Simulation summary

1. rhombohedral Li2MgN4Zr2 [#166]: r2SCAN total magnetic moment per atom 0.0 μB per atom
2. monoclinic Au2O6SnW [#5]: r2SCAN total magnetic moment per atom 0.0 μB per atom
3. tetragonal AcMgSi [#129]: r2SCAN total magnetic moment per atom 0.3 μB per atom
4. trigonal In2Pd3 [#164]: r2SCAN total magnetic moment per atom 0.0 μB per atom
5. rhombohedral Ba6MnNb4O18 [#166]: r2SCAN total magnetic moment per atom 0.0 μB per atom
6. CsTiCl3 [C2/m]: r2SCAN+U total magnetic moment per atom 0.0 μB per atom
7. monoclinic Sc11Te16 [#12]: r2SCAN+rVV10 total magnetic moment per atom 0.0 μB per atom
8. Li7AlNb2O10 [P1]: r2SCAN total magnetic moment per atom 0.0 μB per atom
9. monoclinic CsHf2S12Sc13Se12 [#10]: r2SCAN+rVV10 total magnetic moment per atom 0.0 μB per atom
10. tetragonal CrGa3O6 [#119]: r2SCAN+U total magnetic moment per atom 0.0 μB per atom
11. Ta4Nb3Te14 [C2/m]: r2SCAN+rVV10 total magnetic moment per atom 0.0 μB per atom
12. orthorhombic Tl3AsO4 (thallous arsenate) [#31]: HSE06 total magnetic moment per atom 0.0 μB per atom
13. cubic Be3Pd4Si [#229]: r2SCAN total magnetic moment per atom 0.0 μB per atom
14. tetragonal InAs (indium monoarsenide) [#136]: r2SCAN total magnetic moment per atom 0.0 μB per atom
15. orthorhombic C2CsN34Si18Ta2W7 [#38]: r2SCAN total magnetic moment per atom 0.0 μB per atom
16. hexagonal Au5Cs [#191]: r2SCAN total magnetic moment per atom 0.0 μB per atom